DFT results

Q: What does RPBE//rev-vdW-DF2 give for NHN adsorbed on N-terminated ε-TaN(10-11) (remark: the same calculation in rev-vdW-DF2 missed its lab check)?
A: The ΔE_form (ref. NH₃(g) and H₂(g)) is 0.19 eV.

Q: What does r2SCAN + T-matrix and Boltzmann transport give for sodium replacing indium in bixbyite indium oxide (Ia3̄) (In site with C2 symmetry, neutral charge state, defect concentration 1 × 10²⁰ cm⁻³) (remark: this method missed its lab check)?
A: The κ_lat at 300 K with boundary scattering (L = 20 nm) is 3.27 W/m·K, the κ_lat at 300 K with boundary scattering (L = 100 nm) is 5.13 W/m·K and the κ_lat at 300 K with boundary scattering (L = 1000 nm) is 8.37 W/m·K.